The band of the torsion of OH bonded to Si (one mode per cell) at the reacting site before the step O-Ru(C5H5)(CO)2* + H2O → O-Ru(OH)(CO)2* + CpH (earlier: RuCpEt(CO)2 binds at O-H and loses Et as C2H6) on alpha-cristobalite SiO2 (101) surface carrying 4.9 × 10¹⁴ single silanols/cm² (computational cell 1.6 nm² in area) was studied in r2SCAN+rVV10 (remark: such values missed their lab check in r2SCAN+rVV10; less sure, as it couples to atoms that were held), where its harmonic wavenumber equals 547 cm-1 and its harmonic wavenumber with D in place of H equals 401 cm-1.